DFT results

amorphous SiO2 surface with an OH density of 4.1 nm⁻², bis(tert-butylimido)bis(dimethylamido)molybdenum adsorbed on a full inhibitor layer of butylphosphonic acid (bound by BuPO3H2 + OH* → PC4H10O3* + H2O; 3.4 per nm²), 1.45 nm² cell by rev-vdW-DF2//r²SCAN+rVV10 (remark: not checked against measurements; one patch of a glass that a learned potential made; the slab has a lower form) => molecular adsorption energy (negative if bound) -0.87 eV
amorphous Si3N4 with 4.3 NH2 and 4.3 NH per nm², SiH4 adsorbed, 1.16 nm² cell by HSE06-D3(BJ)//r²SCAN+rVV10 (remark: not checked against measurements; one patch of a glass that a learned potential made; the slab has a lower form) => molecular adsorption energy (negative if bound) -0.48 eV
bare W(110) surface, Mo(CO)6 adsorbed on a full inhibitor layer of iodoethane (bound by EtI → C2H4* + I* + ½ H2; 2.7 per nm²), 1.48 nm² cell by r²SCAN+rVV10 (remark: not checked against measurements) => molecular adsorption energy (negative if bound) -0.46 eV
bare Ru(0001) surface, bis(cyclopentadienyl)ruthenium adsorbed on a full inhibitor layer of acetylacetone (enol) (bound by Hacac → C5H7O2* + ½ H2; 2.5 per nm²), less one molecule per cell,, 1.57 nm² cell by rev-vdW-DF2//r²SCAN+rVV10 (remark: not checked against measurements) => molecular adsorption energy (negative if bound) -0.66 eV